Simulation summary

With r2SCAN+D3(BJ), we obtain for C₇H₇BrO₄ (space group P1̄) (remark: doubtful) a hole mass (harmonic mean over directions) of 4.253 m_e.

With WC, we obtain for KMg4As3 (space group R-3m) a hole mass (harmonic mean over directions) of 0.281 m_e.

With LDA, we obtain for C2As2F12N2Te4 (space group P21/c) (at 4 GPa) (remark: doubtful) a hole mass (harmonic mean over directions) of 1.909 m_e.

With TASK, we obtain for potassium metaniobate (KNbO₃) (space group Amm2) (at 7.5 GPa) (remark: doubtful) a hole mass (harmonic mean over directions) of 1.334 m_e.

With PBEsol+D3(BJ), we obtain for NaSrHgBi (space group F4̄3m) (-1.5% equibiaxial strain in (001)) (remark: doubtful: the gap is so narrow that the bands may be inverted) a hole mass (harmonic mean over directions) of 0.246 m_e.

Calculations on ordered Ga₀.₆₂₅Al₀.₃₇₅Te₀.₃₇₅Se₀.₆₂₅ (space group P3m1) (shear strain of +1.2% between the [112̄0] and [11̄00] directions) with rev-vdW-DF2 yield a hole mass (harmonic mean over directions) of 0.285 m_e, an energy relative to the unstrained cell of 0.365 meV/atom and a shear stress of 0.363 GPa.

With PBEsol+D3(BJ), we obtain for C₁₀H₆Tl₂F₄N₄ (space group C2/m) (at 1 GPa) (remark: doubtful) a hole mass (harmonic mean over directions) of 2.247 m_e.

With r2SCAN, we obtain for C₁₀H₆N₄O₄ (space group Fmmm) a hole mass (harmonic mean over directions) of 1.803 m_e.